TlNpVBr6 in P-31c; HSE06 hybrid DFT; highest Np on-site moment magnitude within atom-centered spheres: 3.77 μB; highest V on-site moment magnitude within atom-centered spheres: 2.59 μB
Lu2Co(SO4)2(TeO3)2 in P-1; HSE06 hybrid DFT; highest Co on-site moment magnitude within atom-centered spheres: 2.62 μB
AgMn(SO4)2 in C2/m; HSE06 hybrid DFT; highest Mn on-site moment magnitude within atom-centered spheres: 3.35 μB
Ag3MnI2F6 in C2/m; HSE06 hybrid DFT; highest Mn on-site moment magnitude within atom-centered spheres: 2.56 μB; highest I on-site moment magnitude within atom-centered spheres: 0.22 μB
NaCaVCl6 in P-31c; HSE06 hybrid DFT; highest V on-site moment magnitude within atom-centered spheres: 1.76 μB
Ni2FeTaO6 in R3; HSE06 hybrid DFT; highest Fe on-site moment magnitude within atom-centered spheres: 3.98 μB; highest Ni on-site moment magnitude within atom-centered spheres: 1.71 μB; highest O on-site moment magnitude within atom-centered spheres: 0.13 μB
ZnFeCrO4 in Imma; HSE06 hybrid DFT; highest Fe on-site moment magnitude within atom-centered spheres: 4.04 μB; highest Cr on-site moment magnitude within atom-centered spheres: 2.48 μB; highest O on-site moment magnitude within atom-centered spheres: 0.20 μB
AgCu2PdCl8 in P2/m; HSE06 hybrid DFT; highest Cu on-site moment magnitude within atom-centered spheres: 0.64 μB; highest Ag on-site moment magnitude within atom-centered spheres: 0.41 μB; highest Cl on-site moment magnitude within atom-centered spheres: 0.15 μB